DFT results

* InGaAlN<sub>3</sub> (No. 8): GGA-PBEsol transverse wave speed c<sub>T</sub> in a polycrystalline solid 3.934 km s⁻¹, Debye temperature derived from elastic moduli 566.0 K